r²SCAN+SOC run on tetragonal Sn₃PtBa (I4mm) finished: electronic DOS in a window of about ±0.4 eV centered on the Fermi energy = 0.315 states/eV per atom
DFT (PBEsol) run on A15 InNb₃, chromium-on-niobium substitution, sublattice concentration 1/24 finished: electronic DOS in a window of about ±0.4 eV centered on the Fermi energy = 1.244 states/eV per atom, electron spin polarization in an energy window around E_F = -3.56 %, largest atomic spin magnetic moment = 2.319 Bohr magnetons
SCAN+rVV10 run on AlB2P3 (P3m1), neutral Al vacancy (site 2 of 2), 36-atom cell, from the pure elements (remark: doubtful: it includes the strain energy of another functional's geometry) finished: defect formation enthalpy ΔH_f = 1.80 eV
mBEEF run on trigonal Rh₃Mn₂Ge (P3̄m1) finished: electronic DOS in a window of about ±0.4 eV centered on the Fermi energy = 0.342 states/eV per atom, electron spin polarization in an energy window around E_F = 62.00 %, largest atomic spin magnetic moment = 3.909 Bohr magnetons
DFT (PBEsol) run on trigonal WPtSrO₆(112̄0) slab (P312), d_slab = 5.2 Å (remark: doubtful: a missing or small moment may come from starting with too little spin, or none) finished: electron affinity (EA) = 5.84 eV
DFT-LDA run on tetragonal AlCoTi(100) slab (I4mm), d_slab = 7.0 Å finished: theoretical band gap = 0.00 eV
SevenNet-0 (machine-learned potential) run on monoclinic Ni₂Pt₄Fe₃ (C2/m) (remark: without LO-TO splitting) finished: highest-frequency Γ mode without LO–TO splitting = 212 cm-1
r2SCAN meta-GGA run on trigonal Zn₃HgS₃Te (P3m1), phosphorus-on-sulfur substitution (next to 3 Hg and 1 Zn), sublattice concentration 1/12 (remark: doubtful: the moment doesn't fit the electron count, so bands are partly filled on this k-mesh) finished: M_tot per cell = 0.556 Bohr magnetons, largest atomic spin magnetic moment = 0.063 Bohr magnetons
r2SCAN meta-GGA run on La2H5 (I41/amd), neutral O interstitial, 28-atom cell (remark: doubtful: the average over energy may be far from the value at the Fermi level itself, and can even change the other way) finished: electronic DOS in a window of about ±0.4 eV centered on the Fermi energy = 0.133 states/eV per atom
SCAN+rVV10 run on Mg2AuAg (Fm-3m), Cd substituting for Au, 1 in 16 (remark: doubtful: it includes the strain energy of another functional's geometry) finished: substitutional energy = 1.39 eV
r2SCAN meta-GGA run on Sr3Cu2Fe2As4 (P-3m1), Eu substituting for Sr (next to 6 As and 6 Cu), 1 in 9 finished: electronic DOS in a window of about ±0.4 eV centered on the Fermi energy = 0.579 states/eV per atom, electron spin polarization in an energy window around E_F = 22.97 %, M_tot per cell = 27.63 Bohr magnetons, largest atomic spin magnetic moment = 6.845 Bohr magnetons
r2SCAN meta-GGA run on η-Fe₅Si₃, indium-on-iron substitution (15-fold site), sublattice concentration 1/20 finished: electronic DOS in a window of about ±0.4 eV centered on the Fermi energy = 0.611 states/eV per atom, electron spin polarization in an energy window around E_F = -54.81 %, largest atomic spin magnetic moment = 2.340 Bohr magnetons
r²SCAN+SOC run on tI32-BaGe₃, lanthanum-on-barium substitution (12-fold site), sublattice concentration 1/8 finished: electronic DOS in a window of about ±0.4 eV centered on the Fermi energy = 0.371 states/eV per atom
DFT (PBEsol) run on hexagonal In₃PdRh₂Y₃(101̄0) slab (P6̄2m), d_slab = 6.5 Å finished: surface energy γ = 1.44 J m-2
r2SCAN meta-GGA run on tetragonal InZn₄Ag₃La₂ (P4̄m2), neutral lanthanum on the zinc site (site 1 of 3), calculated in a cell of 30 atoms finished: electronic DOS in a window of about ±0.4 eV centered on the Fermi energy = 0.632 states/eV per atom
r²SCAN+D3(BJ)-ATM run on NbPtPd4 (Cmmm), neutral Nb vacancy, 36-atom cell (remark: doubtful: the average over energy may be far from the value at the Fermi level itself, and can even change the other way) finished: electronic DOS in a window of about ±0.4 eV centered on the Fermi energy = 0.707 states/eV per atom
r2SCAN meta-GGA run on monoclinic VNaO₂F₂ (P2₁), lead-on-sodium substitution, sublattice concentration 1/4 finished: substitutional energy = 1.62 eV
TASK run on orthorhombic Li₂KSb (Pmmn) finished: effective mass of electrons = 0.60 m_e
r2SCAN meta-GGA run on SrPd4Ag (F-43m), neutral Sr vacancy, 24-atom cell finished: mean outward relaxation of the nearest neighbours around the defect = -0.168 Å, greatest distance moved by any host atom = 0.660 Å
HSE06 hybrid DFT run on trigonal GaB₂P₂Sb(112̄0) slab (P3m1), d_slab = 9.0 Å (remark: doubtful: it includes the strain energy of another functional's geometry) finished: surface energy γ = 0.82 J m-2
r2SCAN meta-GGA run on Nb4V2CN5 (P3m1), P substituting for N (site 4 of 5), 1 in 20 finished: electronic DOS in a window of about ±0.4 eV centered on the Fermi energy = 0.359 states/eV per atom
revTPSS run on InGa2AsSb2 (P3m1), Sn substituting for Sb (next to 1 Ga and 3 In), 1 in 8 (remark: doubtful: it includes the strain energy of another functional's geometry) finished: substitutional energy = 0.42 eV
MS2 run on hexagonal Ga₃P₂As (P6₃mc), neutral arsenic vacancy, 36-atom cell, μ_i = μ_i(pure element) (remark: doubtful: it includes the strain energy of another functional's geometry) finished: defect formation enthalpy ΔH_f = 3.19 eV
HSE06 hybrid DFT run on tetragonal AlV₃ (P4/mmm), tantalum-on-vanadium substitution (9-fold site), 4.17% Ta-doped finished: electronic DOS in a window of about ±0.4 eV centered on the Fermi energy = 0.531 states/eV per atom